Simulation summary

Q: What does DFT-r2SCAN give for Ir2RuSi [I4/mcm]?
A: The K0 is 308 GPa.

Q: What does DFT-r2SCAN give for ordered Sr0.75Ca0.25O [Pm-3m]?
A: The K0 is 98 GPa.

Q: What does DFT-r2SCAN give for GdYbAl6 [I4mm]?
A: The K0 is 72 GPa.

Task: estimate the DFT-r2SCAN result for LuTa3B8 [P6/mmm].
Answer: K0 276 GPa

Q: What does DFT-r2SCAN give for Cr2Be3Si [Cmcm]?
A: The K0 is 121 GPa.